First-principles data

compound, system, theory, remark, bond length Ru-H [Å], shortest bond length Ru-Ru [Å], longest bond length Ru-Ru [Å], bond length Ru-Si (to the adsorbate) [Å]
clean Ru(0001) surface, "surface Ru atom (bonded to H and 9 Ru, and to Si of the adsorbate; 0.1 Å above the adsorbate-free surface's top heavy atom; one of 3 alike) beside reacted SiH3(NiPr2) (split into C6H14NSi (on Ru) and 3 × H (on Ru)), at a coverage of 0.99/nm²", r2SCAN+rVV10, other products may be lower, 1.81, 2.61, 2.81, 2.35